DFT results

compound	space group	system	method	remark	surface energy per unit area [J m-2]
Ag2HgSnTe4(001) surface	I-42m	-	r2SCAN+rVV10	-	0.31
tantalum monoboride(211) surface	Pnma	-	r2SCAN	-	3.47
La3AgSb2Te2(041) surface	Cc	-	r2SCAN+rVV10	-	0.89
TiGe3Si8N16(10-1) surface	Pm	-	r2SCAN	may be polar	2.70
Zr3V2Si3C(21-30) surface	P63/mcm	-	r2SCAN	-	2.17
Ta3AlC	Cmcm	(010) surface	r2SCAN	-	2.62
MgZnBeTe3(33-1) surface	Cc	-	r2SCAN+rVV10	-	0.47
CsRbC2O4(021) surface	P21/c	-	r2SCAN+rVV10	-	0.32
copper metavanadate(101) surface	C2/c	-	r2SCAN	-	0.49
SnSe2	Pnma	(101) surface	r2SCAN	-	0.09
CsNb9C6Se6(0001) surface	P-31m	-	r2SCAN	-	0.25
Ba4Ag2As2SeS(10-14) surface	P-3m1	-	r2SCAN+rVV10	-	0.74
perovskite HoGaO3(100) surface	-	-	r2SCAN	-	1.50
Mg4Ge2Te3(21-30) surface	P63/mmc	-	r2SCAN+rVV10	-	0.60
K4Bi3SbO12	R3	(0001) surface	r2SCAN	may be polar	0.88
Ca3Y2Ge5	Cmcm	(010) surface	r2SCAN	-	0.51